First-principles data

## insertion of SiH2 into the FH2Si–OH bond
CCSD(T) at the basis limit results
entrance-channel well depth: 52.39 kJ/mol
insertion activation energy ΔE‡: -34.20 kJ/mol
ΔE of reaction: -175.99 kJ/mol

## insertion of AlH into the H3Si–SH bond
CCSD(T) at the basis limit results
entrance-channel well depth: 26.94 kJ/mol
insertion activation energy ΔE‡: 39.62 kJ/mol
ΔE of reaction: -181.09 kJ/mol

## insertion of SiH(OH) into the H3Si–SH bond
CCSD(T) at the basis limit results
entrance-channel well depth: 26.01 kJ/mol
insertion activation energy ΔE‡: 12.04 kJ/mol
ΔE of reaction: -187.83 kJ/mol

## insertion of Si(OH)2 into the H3Si–PH2 bond
CCSD(T) (Psi4, basis: def2-TZVPD) results
entrance-channel well depth: 12.44 kJ/mol

## insertion of Si(NH2)(SiH3) into the H3Si–SH bond
CCSD(T) at the basis limit results
entrance-channel well depth: 20.73 kJ/mol
insertion activation energy ΔE‡: 18.28 kJ/mol
ΔE of reaction: -165.82 kJ/mol

## the insertion of SiHF into H3Si-NH2
ωB97M-V (PySCF, def2-TZVPD) results
entrance-channel well depth: 77.97 kJ/mol

## insertion of AlI into the H3Si–OH bond
CCSD(T) at the basis limit results
entrance-channel well depth: 39.71 kJ/mol
insertion activation energy ΔE‡: 39.49 kJ/mol
ΔE of reaction: -123.85 kJ/mol

## insertion of SiHF into the H3Si–PH2 bond
CCSD(T) at the basis limit results
entrance-channel well depth: 50.59 kJ/mol
insertion activation energy ΔE‡: 10.31 kJ/mol
ΔE of reaction: -189.49 kJ/mol

## the insertion of Al(CH3) into H3Si-NH2
CCSD(T) at the basis limit results
entrance-channel well depth: 28.64 kJ/mol
insertion activation energy ΔE‡: 32.81 kJ/mol
ΔE of reaction: -164.56 kJ/mol

## insertion of Si(OH)(NH2) into the H3Si–PH2 bond
MP2 (Psi4) results
entrance-channel well depth: 8.52 kJ/mol

## insertion of GaH into the H3CH2Si–OH bond
CCSD(T) at the basis limit results
entrance-channel well depth: 29.17 kJ/mol
insertion activation energy ΔE‡: 75.98 kJ/mol
ΔE of reaction: -45.03 kJ/mol

## the insertion of CF(OH) into H3CH2Si-NH2
CCSD(T) at the basis limit results
entrance-channel well depth: -58.76 kJ/mol
insertion activation energy ΔE‡: 54.24 kJ/mol
ΔE of reaction: -124.00 kJ/mol